First-principles data

Task: estimate the PBEsol result for LuB2C2 (Pbam).
Answer: density 7.53 g/cm³ and states at Fermi level 0.17 per eV per atom

Task: estimate the r²SCAN result for hexagonal WPN₃ (P6̄2m, No. 189).
Answer: density 8.39 g/cm³, energy above competing phases 108 meV/atom, cohesive energy 5.54 eV/atom and states at Fermi level 0.21 per eV per atom

Q: What does r²SCAN give for cubic Ba₂ThHfO₆ (Fm3̄m, No. 225)?
A: The density is 7.77 g/cm³, the energy above competing phases is 60 meV/atom and the cohesive energy is 6.94 eV/atom.

Q: What does r²SCAN give for hexagonal Na₅Li (P6̄m2, No. 187)?
A: The density is 0.97 g/cm³, the energy above competing phases is 22 meV/atom, the cohesive energy is 1.14 eV/atom and the states at Fermi level is 0.46 per eV per atom.

Q: What does r²SCAN give for cubic Ra₂GaSbO₆ (Fm3̄m, No. 225)?
A: The density is 8.97 g/cm³ and the cohesive energy is 4.82 eV/atom.

Q: What does r²SCAN give for orthorhombic LaNi₂Al₅ (Immm, No. 71)?
A: The density is 4.78 g/cm³, the energy above competing phases is -33 meV/atom, the cohesive energy is 4.54 eV/atom and the states at Fermi level is 0.31 per eV per atom.

Q: What does r²SCAN give for orthorhombic VMoNi₄ (Pmmm, No. 47)?
A: The density is 9.12 g/cm³, the cohesive energy is 4.95 eV/atom and the states at Fermi level is 0.75 per eV per atom.

Q: What does r2SCAN+U give for CsCoFeO4 (P2221)?
A: The density is 3.69 g/cm³ and the energy above competing phases is 106 meV/atom.

Q: What does r²SCAN give for monoclinic LaAuO₂F₂ (C2/c, No. 15)?
A: The density is 7.44 g/cm³, the energy above competing phases is 311 meV/atom and the cohesive energy is 4.78 eV/atom.

Q: What does r²SCAN give for monoclinic copper difluoride (P2₁/c, No. 14)?
A: The density is 4.90 g/cm³, the energy above competing phases is -197 meV/atom and the cohesive energy is 3.72 eV/atom.
Experimentally, it has a density of 4.85 g/cm³ and a cohesive energy of 3.55 eV per atom (heats of formation).

Q: What does r²SCAN give for tetragonal SrLaNiO₄ (I4mm, No. 107)?
A: The density is 6.42 g/cm³, the cohesive energy is 5.76 eV/atom and the states at Fermi level is 0.12 per eV per atom.

Q: What does HSE06+D3 give for cubic CrGa (Fd3̄m, No. 227)?
A: The density is 6.87 g/cm³.

Task: estimate the r2SCAN+D4 result for triclinic H₃IO₂ (P1, No. 1).
Answer: density 3.14 g/cm³ and energy above competing phases 81 meV/atom

Q: What does r²SCAN give for cubic Mg₃Zr₅Ni₂Cd₂ (F4̄3m, No. 216)?
A: The density is 5.93 g/cm³, the energy above competing phases is 5 meV/atom, the cohesive energy is 3.97 eV/atom and the states at Fermi level is 0.64 per eV per atom.

Q: What does PBE give for tetragonal TiTaOs₂ (P4/mmm, No. 123)?
A: The density is 16.34 g/cm³, the cohesive energy is 8.04 eV/atom and the states at Fermi level is 0.74 per eV per atom.

Q: What does r2SCAN+rVV10 give for cubic Rb₂ZrBr₆ (Fm3̄m, No. 225)?
A: The density is 4.14 g/cm³, the energy above competing phases is -78 meV/atom and the cohesive energy is 3.70 eV/atom.